DFT results

Formula  Symmetry  Functional  Remark  Net moment [μB per atom]
IrZnGa  C2/c  r2SCAN+rVV10  -  0.0
Ti2ZnBaN4  P-62c  r2SCAN meta-GGA  -  0.0
Y4O5  C2  r2SCAN+rVV10  -  0.0
ZrNH  P-62m  r2SCAN meta-GGA  -  0.0
IrCd3O6  R-3c  r2SCAN meta-GGA  -  0.0
HgMgNaSbTe  P3m1  r2SCAN+rVV10  -  0.0
molybdenum tribromide  Fddd  r2SCAN+U+rVV10  -  0.0
Hf2GeO6  Pbcn  r2SCAN meta-GGA  -  0.0
GaLaCa3Sb4  Pmmm  r2SCAN meta-GGA  -  0.0
GeW2O6  C2/c  r2SCAN meta-GGA  -  0.0
Cr2VC  Cmcm  r2SCAN meta-GGA  -  0.0
K2IF  P4/nmm  r2SCAN meta-GGA  -  0.0
AuRuTa2  P4/mmm  r2SCAN meta-GGA  -  0.0
NaCaSb  F-43m  r2SCANh  -  0.0
SnMn6Nb2Ti3  P-3m1  r2SCAN meta-GGA  -  0.0
Zn3Mo  Pm-3m  r2SCAN meta-GGA  -  0.0
Y4Co3Ni  Cc  r2SCAN meta-GGA  the magnetic order is undecided  0.1
In2Mg2SrN4  P4/m  r2SCAN meta-GGA  -  0.0
Mg2Cu8Ag10O15  I4_1/a  r2SCAN+rVV10  -  0.0
Mg17In10O36  Cm  r2SCAN meta-GGA  -  0.0
GaIn3Fe2CoO10  R3m  r2SCAN+U  -  0.0
Co2Cu3Se4  P-42m  r2SCAN meta-GGA  -  0.1
YIn3N4  R3m  r2SCAN meta-GGA  -  0.0
Bi2ScY2Te  P6_3/mmc  r2SCAN meta-GGA  -  0.0
Cu4NiMn4  I4/mmm  r2SCAN meta-GGA  -  0.0
Zn7Mn2Mg3K3SbP8  Cm  r2SCAN meta-GGA  -  0.0
ZrRh2S5  R-3c  r2SCAN+rVV10  -  0.0
InYBa3Sb4  P6_3/mmc  r2SCAN meta-GGA  -  0.0
Co2TiMgB8  Amm2  r2SCAN meta-GGA  -  0.0
MoPO4  Cmcm  r2SCAN meta-GGA  -  0.0
ZrCaSi  P4/nmm  r2SCAN meta-GGA  the magnetic order is undecided  0.1
CrPtZnO3  R3m  r2SCAN+U  the magnetic order is undecided  0.2